r2SCAN meta-GGA predicts that the substitutional Co-Cl pair (both on Cu sites) in Cu in Fm3̄m, cubic (supercell of 108 sites, pair distance 3.60 Å, ideal sites 3.57 Å apart, 4 shared host neighbours) has a shortest Cl-Cu interatomic distance of 2.61 angstrom and a distance of the chlorine atom from its nominal lattice position of 0.01 angstrom.